Simulation summary

ZrPt27Au17B6 (space group P3m1), (0001) surface, slab: large by learned potential, on a structure that it relaxed and DFT didn't -> ML-potential ΔE_ads(CH3) on the ML-relaxed, not DFT-relaxed, structure 0.94 eV
CuTiS2 (space group R3m), (10-14) surface by learned potential, on a structure that it relaxed and DFT didn't -> ML-potential ΔE_ads(CH3) on the ML-relaxed, not DFT-relaxed, structure 0.83 eV, adsorption energy difference (H minus CH3) from a machine-learning interatomic potential at its own optimized geometry without DFT reoptimization -0.61 eV